Simulation summary

two-atom system of uncharged V and Br in free space, lowest electronic state found, unrestricted calculation by scalar-relativistic r2SCAN → expectation value of the total spin-squared operator S² at r = 2 Å 6.02
two-atom system of uncharged P and Ga in free space, lowest electronic state found, unrestricted calculation by scalar-relativistic r2SCAN → expectation value of the total spin-squared operator S² at r = 1.1 Å 0.00, expectation value of the total spin-squared operator S² at r = 1.2 Å 0.00, expectation value of the total spin-squared operator S² at r = 1.3 Å 0.00, expectation value of the total spin-squared operator S² at r = 1.4 Å 0.00, expectation value of the total spin-squared operator S² at r = 1.5 Å 0.00, expectation value of the total spin-squared operator S² at r = 1.6 Å 0.00
two-atom system of uncharged Ni and Nb in free space, lowest electronic state found, unrestricted calculation by scalar-relativistic r2SCAN → expectation value of the total spin-squared operator S² at r = 0.6 Å 8.76, expectation value of the total spin-squared operator S² at r = 0.7 Å 3.77, expectation value of the total spin-squared operator S² at r = 0.8 Å 3.77, expectation value of the total spin-squared operator S² at r = 0.9 Å 3.79, expectation value of the total spin-squared operator S² at r = 1 Å 3.84, expectation value of the total spin-squared operator S² at r = 1.1 Å 3.82
two-atom system of uncharged Zn and Nb in free space, lowest electronic state found, unrestricted calculation by scalar-relativistic r2SCAN → expectation value of the total spin-squared operator S² at r = 1.3 Å 3.79, expectation value of the total spin-squared operator S² at r = 1.4 Å 8.76, expectation value of the total spin-squared operator S² at r = 1.5 Å 8.77, expectation value of the total spin-squared operator S² at r = 1.6 Å 8.77, expectation value of the total spin-squared operator S² at r = 1.8 Å 8.79, expectation value of the total spin-squared operator S² at r = 2 Å 8.79
two-atom system of uncharged B and I in free space, lowest electronic state found, unrestricted calculation by scalar-relativistic r2SCAN → expectation value of the total spin-squared operator S² at r = 0.5 Å 2.00, expectation value of the total spin-squared operator S² at r = 0.6 Å 2.00, expectation value of the total spin-squared operator S² at r = 0.7 Å 2.01, expectation value of the total spin-squared operator S² at r = 0.8 Å 2.01, expectation value of the total spin-squared operator S² at r = 0.9 Å 2.01, expectation value of the total spin-squared operator S² at r = 1 Å 2.01
an isolated pair of neutral O atoms, lowest electronic state found, spin-unrestricted by scalar-relativistic r2SCAN (remark: the basis may hold a barely bound electron too tightly) → expectation value of the total spin-squared operator S² at r = 0.7 Å 2.00
two-atom system of uncharged Ca and Pd in free space, lowest electronic state found, unrestricted calculation by scalar-relativistic r2SCAN → expectation value of the total spin-squared operator S² at r = 0.25 Å 0.00, expectation value of the total spin-squared operator S² at r = 0.3 Å 0.00, expectation value of the total spin-squared operator S² at r = 0.35 Å 2.01, expectation value of the total spin-squared operator S² at r = 0.4 Å 1.01, expectation value of the total spin-squared operator S² at r = 0.45 Å 1.00, expectation value of the total spin-squared operator S² at r = 0.5 Å 2.01
two-atom system of uncharged Y and Sn in free space, lowest electronic state found, unrestricted calculation by scalar-relativistic r2SCAN → expectation value of the total spin-squared operator S² at r = 1.3 Å 0.75, expectation value of the total spin-squared operator S² at r = 1.4 Å 0.76, expectation value of the total spin-squared operator S² at r = 1.5 Å 0.76, expectation value of the total spin-squared operator S² at r = 1.6 Å 0.76, expectation value of the total spin-squared operator S² at r = 1.8 Å 0.76, expectation value of the total spin-squared operator S² at r = 2 Å 0.77